Calculated properties

According to r²SCAN, diffusion of the Si vacancy along the (114)[1-10] symmetric tilt grain boundary in C11b WSi2 (remark: not checked against measurements) has a segregation energy relative to the same defect in bulk WSi2 (negative = favourable) of -2.15 eV.